Formula; Space group; Method; Result; experiment
orthorhombic CoYC; Cmcm; PBEsol+DMFT at 600 K with a fixed double counting; magnetic ions' share of the states at the poorer edge of the gap by DMFT, taken as 0 if there is no gap or a wide band sets it 0.00 %; -
polar orthorhombic ZrO2; -; PBEsol; "shear modulus 104 GPa; Young's modulus 268 GPa"; "ZrO2 (monoclinic, P21/c): shear modulus 97 GPa (polycrystal, extrapolated to zero porosity); ZrO2 (phase not stated): Young's modulus 200 GPa (ceramic, in tension)"
trigonal Ir2Fe(0001) surface; P-3m1; r²SCAN; work function 5.27 eV; -
BaCa2MnPHF4; P4/nmm; HSE06; theoretical band gap 1.61 eV; -